LAK on r2SCAN geometries gives SiGe (F-43m) with a substitutional vanadium concentration of 1.5×10²¹ cm⁻³ (6.25% of the germanium sublattice) (atomically ordered alloy, neutral dopants on a regular lattice, r2SCAN cell of the dopant-free crystal, SOC off) (remark: not checked against measurements) a ⟨E⟩ of the spin-majority V d level in the valence band w.r.t. the valence band top of -0.64 eV, a bottom of the majority-spin V d level in the valence band (above the valence band edge) of -1.69 eV, a top of the majority-spin vanadium d level in the valence band, referenced to the valence band top of -0.17 eV, an occupation of the majority-spin V d level in the valence band of 99 % and a share on V of the majority-spin V d level in the valence band of 54 %.
TASK on r2SCAN geometries predicts that the F-43m SiGe host with vanadium incorporated at 1.56% of the germanium lattice positions (3.7×10²⁰ cm⁻³) (atomically ordered alloy, neutral dopants on a regular lattice, r2SCAN cell of the dopant-free crystal, SOC off) (remark: not checked against measurements) has a ⟨E⟩ of the spin-majority V d level in the valence band w.r.t. the valence band top of -0.43 eV, a bottom of the majority-spin V d level in the valence band (above the valence band edge) of -0.68 eV, a top of the majority-spin vanadium d level in the valence band, referenced to the valence band top of -0.24 eV, an occupation of the majority-spin V d level in the valence band of 100 % and a share on V of the majority-spin V d level in the valence band of 61 %.